DFT results

[LDA (VWN)] orthorhombic Ge₂SSe (Pmc2₁, No. 26), two-dimensional (2D) nanosheet, 1L (remark: doubtful: it includes the strain energy of another functional's geometry): cleavage energy = 0.40 J/m2
[GGA-PBE] ZnGa₂S₄, film, in (101) orientation,, roughly 9 angstroms thick, using the ordered phase's crystallographic axes: electron affinity = 4.15 eV
[SCAN] hexagonal LaCuOS (P6̄m2, No. 187): calculated band gap = 0.26 eV; vs lab value: LaCuOS (ZrCuSiAs type, P4/nmm): band gap = 3.1 eV (direct)
[rigid-ion Morse (force field)] BaSrCa2Ti4O12 (I4/mmm): shear modulus (Hill average) = 94.66 GPa, Young's modulus (Hill average) = 239.6 GPa, highest zone-centre vibration of the computed cell = 871.6 cm⁻¹
[GGA-PBEsol] rock-salt NbC (Fm-3m), (001) surface, 17.9 Å film (remark: doubtful: it includes the strain energy of another functional's geometry): surface energy = 1.71 J/m2; vs lab value: NbC (Fm-3m): mean surface energy = 2.35 J/m²
[revPBE] Ga₆Te₄SeS, two-dimensional (2D) nanosheet (remark: doubtful: it includes the strain energy of another functional's geometry): energy of mixing from Ga3Te2Se and Ga3Te2S as such sheets = 0.331 meV/atom
[r²SCAN] NiCuAl, (110) film, about 12 Å thick, with In for the outermost Al: work function = 4.37 eV
[GGA-PBEsol] trigonal Al₅InN₆ (P31m, No. 157): density = 4.132 g/cm³, mean distance to the nearest neighbour = 1.908 Å, lattice constant a = 5.505 Å, lattice constant c = 5.110 Å, mean distance from Al to its 4 nearest neighbours = 1.902 Å, mean distance from In to its 4 nearest neighbours = 2.138 Å
[GGA-PBE] SiP, neutral P vacancy (site 1 of 3) in a sheet, 36-atom cell: work function = 4.89 eV
[MEAM (force field)] cubic Cu₃Ni (Pm3̄m, No. 221): energy of mixing from Ni and Cu in the Fm-3m structure = 30.37 meV/atom
[optB88-vdW] monoclinic Al₄PAs₂Sb (010) surface (Cm, No. 8), 4.1-Å-thick slab: surface energy = 0.68 J/m2
[GGA-PBEsol] zinc-blende AlAs: shear modulus (Hill average) = 39.49 GPa, Young's modulus (Hill average) = 100.2 GPa, elastic constant C11 = 108.0 GPa, elastic constant C12 = 54.63 GPa, elastic constant C44 = 51.35 GPa; vs lab value: shear modulus = 42.4 GPa, Young's modulus = 116 GPa, C11 = 119.3 GPa (zinc blende, 300 K), C12 = 57 GPa (zincblende, 298 K), C44 = 59.9 GPa (zinc blende, 77 K)